crystal; symmetry; system; theory; remark; result
Ca3Mo2O7; Cc; (100) surface, ending in O over Ca, from the bulk band edges; HSE06; -; ionization energy 3.0 eV
Ag3BiO4; P-43n, #218; (111) surface, Bi termination above 3 O; r2SCAN; -; work function 4.4 eV
GaAs; -; Zn-on-Ga substitution complexed with a Se-on-As substitution; HSE06; shallow levels aren't counted; only stable charge 0 e
Mo0.75Ru0.25S2; R3m; random alloy; r2SCAN+rVV10; -; "mixing energy 21.3 meV/atom; interaction parameter 0.341 eV per shared site; density 4.94 g/cm³; volume above Vegard's law 0.9 %"
MgHgSn2As4; I-4, #82; O-on-As substitution, at the chemical potential limit most favorable to the defect; r2SCAN+rVV10 with HSE06 band edges; -; formation energy with Fermi level in mid gap 2.69 eV
wurtsalt ZnZrN2; -; Al-on-Zr substitution, host decomposition products as atomic reservoirs; r2SCAN with HSE06 band edges; -; formation energy with Fermi level in mid gap 1.59 eV
MgZrIrIn; F-43m, #216; B-on-In substitution; HSE06; -; "transition level above valence band (0/-1) 0.95 eV; transition level below conduction band (0/-1) 0.16 eV"
BaWO4-II; -; (001) surface, O termination above 2 O; r2SCAN; -; surface energy 0.5 J/m2